Calculated properties

| formula | symmetry | method | excess enthalpy over a mechanical mixture of P-43m Rb4SeS4 and P-43m K4SeS4 [meV/atom] |
|---|---|---|---|
| K3RbSeS4 | R3m | GGA-PBE | 1.925 |